At the r2SCAN shifted to the HSE06 gap + spin-orbit coupling level, BiTl₂KBr₆ (R3) shows a refractive index at 589 nm (across c) of 2.23 and a refractive index at 589 nm (along c) of 2.19. At the r²SCAN level, Zn₂GeAs₄ (Pnma) shows a distance to the next valence band of 0.04 eV. According to r2SCAN+rVV10, Al₂LaBa₂Sb₄ (C2/m) has an absorption of a small sphere in water (400 to 700 nm) of 8.9 μm²/μm³ and an absorption of a small sphere in water (700 to 1350 nm) of 5.0 μm²/μm³. According to r²SCAN, Ru5PtAl6 (Immm) has a volume of 13 Å³/atom.